[LAK on r2SCAN geometries] Mo-doped Zn₂SnO₄ (P₄₁₂₂), 6.25% Mo_Zn, 1.5×10²¹ cm⁻³, periodic array of neutral dopants, site beside 6 O, at the undoped r2SCAN lattice, no spin-orbit coupling (remark: not checked against measurements): share of the conduction band edge on Mo = 1.7 %, spin splitting of the conduction band edge (minority minus majority) = 0.025 eV